Simulation summary

Q: What does HSE06+D3 give for C₉H₆FNO₃Se (P1̄, #2) (in the C₉H₆FNO₃S lattice)?
A: The CBM effective mass is 3.06 m_0.

Task: estimate the HSE result for CrMg3 (I4/mmm).
Answer: average volume per atom 21.2 Å³ per atom

Q: What does WC give for Sc1 Si1 Sm1 (I4/mmm, #139)?
A: The average DOS within approximately ±0.2 eV of the Fermi level is 3.843 states/eV per atom, the spin polarisation near the Fermi level is 90.69 % and the maximum site-projected spin moment is 5.615 μB.

Task: estimate the r2SCAN+SOC result for Mo2 Nb1 Si2 V3 (Pmm2, #25) (uniaxial strain ε = +0.5% along [010]).
Answer: average DOS within approximately ±0.2 eV of the Fermi level 0.614 states/eV per atom